Simulation summary

NiRh2Pt6 (C2/m) by r2SCAN meta-GGA -> magnetic moment 0.00 μB per atom
K2Co3V2O8(OH)2 (C2/m) by r²SCAN+U -> magnetic moment 0.00 μB per atom
MgSnVF6 (P-31c) by r²SCAN+U -> magnetic moment 0.33 μB per atom
orthorhombic HfNi6Ga6 (Immm) by r2SCAN meta-GGA -> magnetic moment 0.09 μB per atom
monoclinic Tl2NbBr4Cl2 (C2/m) by r²SCAN+rVV10 -> magnetic moment 0.00 μB per atom
tetragonal MnPdAuZn (I-4m2) by r2SCAN meta-GGA -> magnetic moment 1.09 μB per atom
hexagonal TaCoAl (P-62m) by r2SCAN meta-GGA -> magnetic moment 0.33 μB per atom
monoclinic TlHg2TcF6 (P2_1/m) by r²SCAN+rVV10 -> magnetic moment 0.00 μB per atom